Computed values

formula, case, functional, remark, sole stable charge state within the Si0.75Ge0.25 band gap [e]
a Si dangling bond (backed by two O and one Si) with added O near the interface of SiO2 on Si0.75Ge0.25(110) strained to Si, 1.4 Å into the amorphous SiO2 from interface 1, hybrid DFT (HSE06), one site in one model; shallow levels aren't counted; a lower structure may be missing; the passivant also bonds to other atoms, -1